First-principles data

We ran DD-RSH-CAM on Hf substituting for Be in α-beryllium oxide and found that its zero phonon line (hole capture at charge +1) is 7.04 eV, its relaxation energy (hole capture at charge +1) is 1.24 eV, its mean phonon energy (hole capture at charge +1) is 105 meV, its lower bound on the Huang Rhys factor (hole capture at charge +1) is 11.8, its classical barrier to nonradiative capture (hole capture at charge +1) is 6.78 eV and its emission peak if radiative (hole capture at charge +1) is 5.80 eV. We ran DFT-HSE06 on the O self-interstitial adjacent to Al substituting for Ga in InGaZnO4 (IGZO) (space group #10) (ordered cations, ground-state configuration in each charge state) (remark: the supercell may bias an open shell's anisotropy; not checked against measurements) and found that its slope of the formation energy with tensile biaxial strain in the (001) plane (charge +1, Fermi level at the valence band top) is 100 meV/% and its slope of the formation energy with tensile strain under uniaxial stress along [100] (charge +1, Fermi level at the valence band top) is 10 meV/%.